DFT results

Q: What does r²SCAN give for a Sc2Be2C2S(10-10) slab in P63/mmc?
A: The ionization energy is 4.19 eV.

Task: estimate the r²SCAN result for Li7AsO2 in Fd-3m.
Answer: E_f -1.38 eV per atom

Task: estimate the r²SCAN+rVV10 result for SnMo2O7 in P21/c.
Answer: E_f -2.05 eV per atom

Task: estimate the r²SCAN result for a NiPd2Zn(103) slab in I4/mmm.
Answer: surface energy 1.72 J m⁻²